DFT results

Q: What does rev-vdW-DF2 on r²SCAN+rVV10 geometries give for the reaction Si-O + H2O → Si-OH + H-O of one molecule with one Si-O bond in Si$_2$N$_2$O with an amorphous structure (at one 1.63 Å bond picked for a low transition state, with the attacked Si bonded to 3 O and 1 N, and the leaving O to 2 Si at an angle of 122° to the bond) (remark: not checked against measurements; a learned potential made the glass)?
A: The energy of the pre-reaction complex relative to the gas-phase molecule and the bare glass is -0.60 eV.

Task: estimate the rev-vdW-DF2 on r²SCAN+rVV10 geometries result for the reaction Si-C + HCl → Si-Cl + H-C of one molecule with one Si-C bond in hydrogenated amorphous silicon carbonitride (SiCN:H) with 39% H (modelled as Si36N22C28H54) (at one 1.87 Å bond picked as typical, with the attacked Si bonded to 1 N and 3 C, and the leaving C to 2 H and 2 Si at angles of 105°, 113° and 117° to the bond) (remark: not checked against measurements; the glass is a bond-switching model).
Answer: energy of the pre-reaction complex relative to the gas-phase molecule and the bare glass -0.35 eV

Q: What does r²SCAN+rVV10 give for the reaction Si-O + HF → Si-F + H-O of one molecule with one Si-O bond in amorphous carbon-doped silicon oxide (SiCOH) with a methyl/Si molar ratio of unity (represented by Si$_{22}$C$_{22}$O$_{33}$H$_{66}$) (at one 1.63 Å bond picked as typical, with the attacked Si bonded to 3 O and 1 C, and the leaving O to 2 Si at an angle of 148° to the bond) (remark: not checked against measurements; the glass is a bond-switching model)?
A: The energy of the pre-reaction complex relative to the gas-phase molecule and the bare glass is -0.43 eV.

Task: estimate the r²SCAN+rVV10 result for the reaction Si-O + NH3 → Si-NH2 + H-O of one molecule with one Si-O bond in fluorosilicate glass (SiOF) with 7% F (modelled as Si36F8O68) (at one 1.62 Å bond picked as typical, with the attacked Si bonded to 4 O, and the leaving O to 2 Si at an angle of 141° to the bond) (remark: not checked against measurements; the glass is a bond-switching model).
Answer: energy of the pre-reaction complex relative to the gas-phase molecule and the bare glass -0.47 eV

Task: estimate the PBE0-D3(BJ) on r²SCAN+rVV10 geometries result for the reaction Si-O + H2 → Si-H + H-O of one molecule with one Si-O bond in amorphous SiOCN with 11 at.% H (Si$_{40}$O$_{40}$N$_{18}$C$_{10}$H$_{14}$ model) (at one 1.66 Å bond picked for a low product, with the attacked Si bonded to 2 O, 1 N and 1 C, and the leaving O to 2 Si at an angle of 172° to the bond) (remark: not checked against measurements; the glass is a bond-switching model).
Answer: energy of the pre-reaction complex relative to the gas-phase molecule and the bare glass 0.01 eV

Q: What does r²SCAN+rVV10 give for the reaction Si-C + NH3 → Si-NH2 + H-C of one molecule with one Si-C bond in hydrogenated amorphous silicon carbonitride (SiCN:H) with 21% H (modelled as Si46N32C26H28) (at one 1.9 Å bond picked as typical, with the attacked Si bonded to 2 N and 2 C, and the leaving C to 2 H and 2 Si at angles of 107°, 110° and 112° to the bond) (remark: not checked against measurements; the glass is a bond-switching model; other bonds change too; this glass's gap and easiest reactions may be those of defects)?
A: The energy of the pre-reaction complex relative to the gas-phase molecule and the bare glass is 1.75 eV.

Q: What does PBE0-D3(BJ) on r²SCAN+rVV10 geometries give for the reaction Si-O + HF → Si-F + H-O of one molecule with one Si-O bond in P-doped amorphous SiO2 (PSG) with eight Si atoms for every P atom (simulation cell Si$_{32}$P$_4$O$_{74}$) (at one 1.6 Å bond picked as typical, with the attacked Si bonded to 4 O, and the leaving O to 2 Si at an angle of 156° to the bond) (remark: not checked against measurements; the glass is a bond-switching model)?
A: The energy of the pre-reaction complex relative to the gas-phase molecule and the bare glass is -0.43 eV.

Task: estimate the r²SCAN on r²SCAN+rVV10 geometries result for the reaction Si-O + H2O → Si-OH + H-O of one molecule with one Si-O bond in low-density amorphous SiO$_2$ network (at one 1.63 Å bond picked for a low transition state and for a low product, with the attacked Si bonded to 4 O, and the leaving O to 2 Si at an angle of 160° to the bond) (remark: not checked against measurements; the glass is a bond-switching model).
Answer: energy of the pre-reaction complex relative to the gas-phase molecule and the bare glass -0.39 eV

Task: estimate the rev-vdW-DF2 on r²SCAN+rVV10 geometries result for the reaction Si-C + HF → Si-F + H-C of one molecule with one Si-C bond in hydrogen-free silicon oxycarbide glass with 9 atomic percent carbon (simulated as Si$_{42}$C$_{10}$O$_{64}$) (at one 1.98 Å bond picked for a low product, with the attacked Si bonded to 3 O and 1 C, and the leaving C to 4 Si at angles of 108°, 108° and 120° to the bond) (remark: not checked against measurements; the glass is a bond-switching model).
Answer: energy of the pre-reaction complex relative to the gas-phase molecule and the bare glass -0.53 eV

Q: What does PBE0-D3(BJ) on r²SCAN+rVV10 geometries give for the reaction Si-O + HBr → Si-Br + H-O of one molecule with one Si-O bond in organosilicate glass (SiCOH) with CH3/Si = 2/3 (Si$_{27}$C$_{18}$O$_{45}$H$_{54}$ model) (at one 1.64 Å bond picked for a low product, with the attacked Si bonded to 3 O and 1 C, and the leaving O to 2 Si at an angle of 134° to the bond) (remark: not checked against measurements; the glass is a bond-switching model)?
A: The energy of the pre-reaction complex relative to the gas-phase molecule and the bare glass is -0.18 eV.

Q: What does r²SCAN+rVV10 give for the reaction Si-C + NH3 → Si-NH2 + H-C of one molecule with one Si-C bond in amorphous organosilica (SiCOH) with a quarter of its siloxane linkages replaced by Si-CH$_2$-Si (represented by Si$_{32}$C$_{16}$O$_{48}$H$_{32}$) (at one 1.87 Å bond picked as typical, with the attacked Si bonded to 2 O and 2 C, and the leaving C to 2 H and 2 Si at angles of 108°, 108° and 120° to the bond) (remark: not checked against measurements; the glass is a bond-switching model)?
A: The energy of the pre-reaction complex relative to the gas-phase molecule and the bare glass is -0.26 eV.

Q: What does rev-vdW-DF2 on r²SCAN+rVV10 geometries give for the reaction Si-O + NH3 → Si-NH2 + H-O of one molecule with one Si-O bond in Si$_4$O$_5$N$_2$ with an amorphous structure (at one 1.65 Å bond picked for a low transition state, with the attacked Si bonded to 2 O and 2 N, and the leaving O to 2 Si at an angle of 91° to the bond) (remark: not checked against measurements; a learned potential made the glass)?
A: The energy of the pre-reaction complex relative to the gas-phase molecule and the bare glass is -0.10 eV.

Q: What does r²SCAN on r²SCAN+rVV10 geometries give for the reaction Si-C + H2O → Si-OH + H-C of one molecule with one Si-C bond in hydrogenated amorphous silicon carbide (SiC:H) with 42% H (modelled as Si40C44H60) (at one 1.92 Å bond picked for a low transition state, with the attacked Si bonded to 1 H and 3 C, and the leaving C to 4 Si at angles of 82°, 110° and 130° to the bond) (remark: not checked against measurements; the glass is a bond-switching model)?
A: The energy of the pre-reaction complex relative to the gas-phase molecule and the bare glass is 0.21 eV.

Task: estimate the r²SCAN on r²SCAN+rVV10 geometries result for the reaction Zr-O + NH3 → Zr-NH2 + H-O of one molecule with one Zr-O bond in ZrO$_2$ with an amorphous structure (at one 2.03 Å bond picked for a low transition state, with the attacked Zr bonded to 7 O, and the leaving O to 3 Zr at angles of 106° and 110° to the bond) (remark: not checked against measurements; a learned potential made the glass; other bonds change too; the search is unsure in glasses with a metal).
Answer: energy of the pre-reaction complex relative to the gas-phase molecule and the bare glass -0.02 eV

Task: estimate the PBE0-D3(BJ) on r²SCAN+rVV10 geometries result for the reaction Si-O + HF → Si-F + H-O of one molecule with one Si-O bond in OSG network (SiCOH) of composition Si$_{30}$C$_{10}$O$_{55}$H$_{30}$ with a third as many CH3 groups as silicon atoms (at one 1.6 Å bond picked as typical, with the attacked Si bonded to 4 O, and the leaving O to 2 Si at an angle of 164° to the bond) (remark: not checked against measurements; the glass is a bond-switching model).
Answer: energy of the pre-reaction complex relative to the gas-phase molecule and the bare glass -0.35 eV

Q: What does PBE0-D3(BJ) on r²SCAN+rVV10 geometries give for the reaction B-O + H2 → B-H + H-O of one molecule with one B-O bond in borophosphosilicate glass (BPSG) with 3 B and 2 P atoms per 14 Si atoms (Si$_{28}$B$_6$P$_4$O$_{75}$ cell) (at one 1.37 Å bond picked as typical, with the attacked B bonded to 3 O, and the leaving O to 1 B and 1 Si at an angle of 138° to the bond) (remark: not checked against measurements; the glass is a bond-switching model)?
A: The energy of the pre-reaction complex relative to the gas-phase molecule and the bare glass is -0.11 eV.

Task: estimate the rev-vdW-DF2 on r²SCAN+rVV10 geometries result for the reaction B-C + NH3 → B-NH2 + H-C of one molecule with one B-C bond in amorphous SiBCN with 8% H (modelled as Si28B24N54C8H10) (at one 1.62 Å bond picked as typical, with the attacked B bonded to 2 N and 1 C, and the leaving C to 3 B and 1 Si at angles of 104°, 113° and 133° to the bond) (remark: not checked against measurements; the glass is a bond-switching model; other bonds change too; this glass's gap and easiest reactions may be those of defects).
Answer: energy of the pre-reaction complex relative to the gas-phase molecule and the bare glass -0.90 eV

Task: estimate the rev-vdW-DF2 on r²SCAN+rVV10 geometries result for the reaction Si-O + H2O → Si-OH + H-O of one molecule with one Si-O bond in amorphous Si$_{30}$B$_8$O$_{72}$ (borosilicate glass, 4 B : 15 Si) (at one 1.63 Å bond picked for a low transition state and for a low product, with the attacked Si bonded to 4 O, and the leaving O to 1 B and 1 Si at an angle of 137° to the bond) (remark: not checked against measurements; the glass is a bond-switching model).
Answer: energy of the pre-reaction complex relative to the gas-phase molecule and the bare glass -0.09 eV